Computed values

compound, space group, case, method, result, lab value
rhombohedral Hf6O, R-3, -, r²SCAN, D_calc 13.28 g/cm3; decomposition energy ΔEd (compound minus competing phases) -23 meV per atom; cohesive energy per atom 6.73 eV per atom; electronic DOS g(EF) 0.26 per eV per atom, -
tetragonal ordered Hg0.5Cd0.25Zn0.25S, I-42m, -, r²SCAN+rVV10, D_calc 6.19 g/cm3; decomposition energy ΔEd (compound minus competing phases) 29 meV per atom; cohesive energy per atom 2.63 eV per atom, -
cubic AlSc3N, Pm-3m, -, r²SCAN, D_calc 3.42 g/cm3; decomposition energy ΔEd (compound minus competing phases) -81 meV per atom; cohesive energy per atom 5.29 eV per atom; electronic DOS g(EF) 0.48 per eV per atom, -
orthorhombic Co5Y2B4, Fmmm, -, r²SCAN, D_calc 6.96 g/cm3; decomposition energy ΔEd (compound minus competing phases) 24 meV per atom; cohesive energy per atom 5.60 eV per atom; electronic DOS g(EF) 0.29 per eV per atom, -
orthorhombic ScNdO3, Pnma, -, r²SCAN, D_calc 6.07 g/cm3; decomposition energy ΔEd (compound minus competing phases) -47 meV per atom, "density 6.122 g/cm³ (perovskite, from unit-cell volume)"
orthorhombic ZrSrF6, Cmme, -, r²SCAN, D_calc 4.41 g/cm3; decomposition energy ΔEd (compound minus competing phases) -9 meV per atom; cohesive energy per atom 5.76 eV per atom, -
orthorhombic MoTi, Cmmm, -, r²SCAN, D_calc 7.55 g/cm3; decomposition energy ΔEd (compound minus competing phases) 55 meV per atom; cohesive energy per atom 5.22 eV per atom; electronic DOS g(EF) 1.09 per eV per atom, -
hexagonal NiCsF3, -, -, r²SCAN+U, D_calc 4.69 g/cm3; decomposition energy ΔEd (compound minus competing phases) 8 meV per atom, -
orthorhombic Ga2Sr2O5, Pbca, -, r²SCAN, D_calc 5.08 g/cm3; decomposition energy ΔEd (compound minus competing phases) -1 meV per atom; cohesive energy per atom 5.20 eV per atom, -
monoclinic Rh5Cr2, C2/c, -, r²SCAN, D_calc 10.83 g/cm3; decomposition energy ΔEd (compound minus competing phases) 46 meV per atom; cohesive energy per atom 4.99 eV per atom; electronic DOS g(EF) 1.08 per eV per atom, -
monoclinic Sc4SiN3, P2_1/m, no spin, HSE, D_calc 3.96 g/cm3, -
Zr2CdZn2, P4/mbm, -, r²SCAN, D_calc 7.49 g/cm3; decomposition energy ΔEd (compound minus competing phases) -11 meV per atom; cohesive energy per atom 3.37 eV per atom; electronic DOS g(EF) 0.40 per eV per atom, -
tetragonal Mn4ScCaSi4, P4/mmm, -, r²SCAN, D_calc 4.20 g/cm3; decomposition energy ΔEd (compound minus competing phases) 39 meV per atom; cohesive energy per atom 4.27 eV per atom; electronic DOS g(EF) 0.59 per eV per atom, -
monoclinic Fe7Li5O12, C2, -, r²SCAN+U, D_calc 4.70 g/cm3; decomposition energy ΔEd (compound minus competing phases) 22 meV per atom, -
tetragonal MnLaSi, P4/nmm, -, revTPSS, D_calc 6.07 g/cm3; electronic DOS g(EF) 0.52 per eV per atom, -
orthorhombic AlIrY, Pnma, -, r²SCAN, D_calc 8.93 g/cm3; decomposition energy ΔEd (compound minus competing phases) -22 meV per atom; cohesive energy per atom 5.96 eV per atom; electronic DOS g(EF) 0.55 per eV per atom, -
monoclinic AlCuSeS, Cc, -, r²SCAN, D_calc 4.20 g/cm3; cohesive energy per atom 4.10 eV per atom, -
PrMn4Al8, I4/mmm, -, r²SCAN, D_calc 4.61 g/cm3; decomposition energy ΔEd (compound minus competing phases) 14 meV per atom; electronic DOS g(EF) 0.33 per eV per atom, -
monoclinic Sn2MnLu, C2/m, -, r²SCAN, D_calc 8.04 g/cm3; decomposition energy ΔEd (compound minus competing phases) 188 meV per atom; cohesive energy per atom 3.74 eV per atom; electronic DOS g(EF) 0.35 per eV per atom, -
orthorhombic BiZr5, Cmmm, -, r²SCAN, D_calc 7.89 g/cm3; decomposition energy ΔEd (compound minus competing phases) 54 meV per atom; cohesive energy per atom 5.28 eV per atom; electronic DOS g(EF) 0.99 per eV per atom, -
orthorhombic MoTiZr, Imma, -, r²SCAN, D_calc 7.04 g/cm3; decomposition energy ΔEd (compound minus competing phases) 22 meV per atom; cohesive energy per atom 5.40 eV per atom; electronic DOS g(EF) 1.14 per eV per atom, -
trigonal CdLi2O2, P-3m1, -, r²SCAN, D_calc 5.19 g/cm3; decomposition energy ΔEd (compound minus competing phases) -2 meV per atom; cohesive energy per atom 3.66 eV per atom, -
tetragonal TaAcO4, I4_1/a, -, r²SCAN, D_calc 8.54 g/cm3; decomposition energy ΔEd (compound minus competing phases) 25 meV per atom; cohesive energy per atom 7.31 eV per atom, -
monoclinic KSbS2, C2/c, -, r²SCAN+rVV10, D_calc 3.26 g/cm3; decomposition energy ΔEd (compound minus competing phases) -24 meV per atom; cohesive energy per atom 3.34 eV per atom, "density 3.26 g/cm³ (monoclinic, X-ray density)"